{"compound": "H/Si(100)-(2×1) with H-Si-Si-H dimers", "system": "etch step (*Si)2(*SiH)SiCl + HF(g) → (*Si)2SiClF + *SiH2 (HF breaking the Si-Si dimer bond), periodic slab with a lateral area of 1.18 nm²", "method": "transition-state theory on rev-vdW-DF2//r²SCAN+rVV10", "remark": "r2SCAN+rVV10 missed its lab check on barriers", "log10 of the reaction rate per free site in s⁻¹ from the gas phase at 1 Torr and 25 °C": -16.7, "log10 of the reaction rate per free site in s⁻¹ from the gas phase at 1 Torr and 250 °C": -8.2, "log10 of the reaction rate per free site in s⁻¹ from the gas phase at 1 Torr and 600 °C": -3.5, "log10 of the rate constant in s⁻¹ for reaction from the adsorbed state at 25 °C": -12.0, "log10 of the rate constant in s⁻¹ for reaction from the adsorbed state at 250 °C": -1.5, "log10 of the rate constant in s⁻¹ for reaction from the adsorbed state at 600 °C": 4.2}
{"compound": "am-SiO2 with 4.1 F per nm² of surface", "system": "ligand transfer F* + Hacac → acac* + HF, which hands acac to a top Si atom (originally bonded to 3 O and 1 F), lateral cell area of 1.45 nm²", "method": "transition-state theory on ωB97M-V//r²SCAN+rVV10 with a CCSD(T) cluster correction", "remark": "r2SCAN+rVV10 missed its lab check on barriers; a higher saddle may lie on the way; one patch of a glass that a learned potential made", "log10 of the reaction rate per free site (s⁻¹) from the gas at 1 Torr and 150 °C": -7.0, "log10 of the reaction rate per free site (s⁻¹) from the gas at 1 Torr and 250 °C": -5.8, "log10 of the reaction rate per free site (s⁻¹) from the gas at 1 Torr and 350 °C": -4.9, "log10 of the rate constant (s⁻¹) from the adsorbed state at 150 °C": -2.4, "log10 of the rate constant (s⁻¹) from the adsorbed state at 250 °C": 0.3, "log10 of the rate constant (s⁻¹) from the adsorbed state at 350 °C": 2.1}